Computed values

Task: estimate the r²SCAN+rVV10 result for tetragonal (P42/nmc) ZrO2 with Zn on 3.12% of the cation sites and compensating vacancies on 1.56% of the O sites (stress-free, one quasi-random Zr31ZnO63 cell).
Answer: average Bader charge of Zn 1.36 e, average Bader charge of Zr 2.69 e and average Bader charge of O -1.35 e

Q: What does DFT (r2SCAN) give for an N vacancy in a TaN(001)/amorphous HfO₂/TaN(001) stack with 4.8 more O per nm² (located in the electrode at a distance of 4.4 Å from interface #1, CN = 6 (Ta), areal concentration 8.0×10¹³ cm⁻²) (remark: one site in one model; only its sign was checked against measurements)?
A: The change in electron barrier height, ΔΦB,n (positive = higher EWF) is -0.02 eV.

Q: What does harmonic transition-state theory on RPBE//rev-vdW-DF2 give for dissociation of adsorbed Rh(CH₂CHCHCH₂) into Rh* and CH₂CHCHCH₂* on Rh(211) (remark: the saddle is mainly another motion than the bond's breaking)?
A: The log10 of the forward rate coefficient in s⁻¹ at 200 °C is 8.2, the log10 of the forward rate coefficient in s⁻¹ at 300 °C is 9.0, the log10 of the forward rate coefficient in s⁻¹ at 400 °C is 9.5 and the log10 of the backward rate constant in site⁻¹ s⁻¹ at 300 °C and unit coverages is 8.4.

Task: estimate the r²SCAN+rVV10 with HSE06 band edges result for Sb on Se's site in monoclinic As2Se3 (P21/c) (on the 4e site with 2 As neighbours at a mean 2.45 Å) (remark: a charge may not be stable; a further charge may be stable; this method missed its lab check).
Answer: upper limit of the stable charge-state range 3 e